Calculated properties

With PBEsol, we obtain for CuHgSI (010) (No. 33) (film thickness 4.2 Å) a VBM depth below vacuum of 5.26 eV.